r²SCAN molecular dynamics gives one impact of a neutral 25 eV Kr atom on bare monoclinic HfO2(-111) slab (target at 0 K, bombarded at normal incidence, line of incidence 0.80 Å from O (1.2 Å below the surface) and 1.59 Å from Hf (1.2 Å below), depth zero at the highest host atom, negative on the vacuum side) (remark: one trajectory, not a mean) a kinetic energy of the slab (at 322.3 fs) of 7.50 eV.
PBEsol ΔSCF on r²SCAN+rVV10 geometries gives an N atom (in a molecule with no bond to the surface; bonded to 2 H and N) of intact adsorbed N2H4 on α-cristobalite SiO2(101) with 2.4 OSiMe3 and 2.4 OH per nm² (coverage 0.61 per nm²) (remark: not checked against measurements; one of several forms of this termination) a core-level N 1s binding-energy shift (relative to N bonded to 2 H and N in gaseous N2H4) of -1.38 eV.
r²SCAN+rVV10 predicts that the band of the O-H stretch of weakly hydrogen-bonded OH bonded to two Al (the 2nd highest in wavenumber of 3 such; 2 modes per cell) at the reacting site after the step Ru(dmbd)(CO)3 → Ru(dmbd)(CO)2* + CO (dmbd = 2,3-dimethylbutadiene) on α-Al2O3(0001) (hydroxylated, bridging OH: 15.3 nm⁻²) (1.4 nm² supercell) (remark: such values missed their lab check in r2SCAN+rVV10; the product may have lower forms; rough for a hydrogen-bonded group) has an anharmonic wavenumber (Morse estimate) of 3610 cm-1.
r²SCAN+rVV10 predicts that 6-layer MoS2 with AbA BcB CaC AbA CaC AbA stacking (stacking sequence read from the bottom up, capital letters denote anions) has a lattice constant (fixed at the lone layer's) of 3.171 Å, an electrostatic potential step (vacuum above minus below) of -167.1 mV and an out-of-plane 2D polarization (positive upward) of -1.48 pC/m.